First-principles data

We ran r2SCAN+rVV10 on Cd6HgTe7 in R3 and found that its bulk modulus B_0 is 43 GPa. We ran optB88-vdW on InNb4Se3Ta4 in P4mm and found that its calculated band gap is 0.00 eV. We ran r²SCAN on La6AgSb5 in I4/mmm (remark: the magnetic order is undecided) and found that its net spin moment is 0.04 μ_B/atom. We ran r²SCAN on AsO3Sc in Pnma and found that its net spin moment is 0.00 μ_B/atom. We ran r²SCAN on the Mg4O7Zn3(001) surface in I4/mmm and found that its E_surf is 0.97 J/m². We ran r²SCAN on Ca2O10PbSi2Sn in P21 and found that its ΔE_f is -2.50 eV atom⁻¹. We ran r2SCAN+U on AlLiMg2O8V4 in C222 and found that its bulk modulus B_0 is 174 GPa. We ran r2SCAN+U on the (101) surface of Be2NiAl2GeO8 in P21/m and found that its E_surf is 2.19 J/m². When S16Se10Ti13 in P-3m1 is calculated with r2SCAN+rVV10, the volume is 20.2 Å³ per atom. When FMgNaS in Pnma is calculated with r²SCAN, the calculated band gap is 3.66 eV. When O9Si4Sr in Pbcm is calculated with HSE, the calculated band gap is 6.49 eV. We ran GGA-PBEsol on Ba6Sr4Ac2Cu3O6N6 in Immm and found that its ΔE_f is -1.53 eV atom⁻¹. When Li2TbTe4Y in P2/m is calculated with the study of doping limits (r2SCAN+rVV10, against HSE06's band edges), the E_C − E_F at the n-type doping limit is -0.69 eV. When ZnBe3Se4 in Pmn21 is calculated with r2SCAN+rVV10, the ΔE_f is -0.90 eV atom⁻¹. When Ba3CoO5 in P4/ncc is calculated with r2SCAN+rVV10, the maximum atomic magnetic moment μ_max is 2.92 μ_B, the saturation magnetic polarisation J_s is 0.00 T and the energy gain of the FM state over the most stable alternative spin configuration is -2 meV per magnetic atom. When the SiTe4Y5(001) surface in I4/m is calculated with RPBE, the nitrogen adsorption energy calculated with the RPBE functional is -0.87 eV. When the Ir3Si4(210) surface in Pnma is calculated with r²SCAN, the work function φ is 4.87 eV. When B3Ga2O9Tl in C2/c is calculated with r²SCAN, the electronic part of the relative permittivity at the r²SCAN level is 3.77. When Ba2O12Re2W in C2/c is calculated with r²SCAN, the modulus of rigidity (G) is 15 GPa and the elastic modulus (E) is 38 GPa. When I2Si in P63/m is calculated with r2SCAN+rVV10, the modulus of rigidity (G) is 3 GPa and the elastic modulus (E) is 8 GPa. We ran r²SCAN on the (112) surface of HfTa3Si2 in Cmmm and found that its E_surf is 2.61 J/m². When Sr8Ca7AgO16 in C2/m is calculated with r2SCAN0, the ΔE_f is -2.82 eV atom⁻¹. When the Cr3Nb9S16(0001) surface in P-3m1 is calculated with r²SCAN, the E_surf is 0.82 J/m². When Mo5PbSbTc3W10 in Amm2 is calculated with r2SCAN+rVV10, the ρ_calc is 14.67 g/cc, the energy above the convex hull of competing phases is 47 meV atom⁻¹, the atomization energy per atom is 6.96 eV atom⁻¹ and the total density of states (TDOS) at E_F is 0.46 per eV per atom. When CaO6Ta2 in Pnma is calculated with r²SCAN, the crystal elongation from the Wulff construction is 1.01, the flatness of the equilibrium crystal shape is 1.14, the surface area fraction of the dominant form on the equilibrium crystal shape is 47 %, the mean specific surface energy of the Wulff polyhedron is 1.10 J/m², the E_f of a 5 nm nanoparticle is -3.178 eV atom⁻¹ and the Wadell sphericity of the Wulff polyhedron is 0.91. As measured, BFe3 (tetragonal, I-4) has a density of 7.3 g/cm³ (theoretical density). We ran r²SCAN on orthorhombic BFe3 and found that its ρ_calc is 7.45 g/cc, its energy above the convex hull of competing phases is 21 meV atom⁻¹, its atomization energy per atom is 5.21 eV atom⁻¹ and its total density of states (TDOS) at E_F is 0.43 per eV per atom. When Ag3O6Zr2 in P-31m is calculated with r²SCAN, the ΔE_f is -2.00 eV atom⁻¹. When CuGe4Hf3ScSe12 in R3m is calculated with r2SCAN+D4, the modulus of rigidity (G) is 23 GPa and the elastic modulus (E) is 55 GPa. We ran GGA-PBEsol on AlReTi2 in Fm-3m and found that its net spin moment is 0.00 μ_B/atom. We ran r²SCAN on O4Sn2Ti in P42/mbc and found that its volume is 15.4 Å³ per atom. When the (012) surface of WCoP in Pnma (no spin) is calculated with r²SCAN, the work function φ is 4.49 eV. When Y4Hf5N10 in C2/m is calculated with r²SCAN, the ρ_calc is 8.95 g/cc, the energy above the convex hull of competing phases is 69 meV atom⁻¹, the atomization energy per atom is 6.97 eV atom⁻¹ and the total density of states (TDOS) at E_F is 0.15 per eV per atom.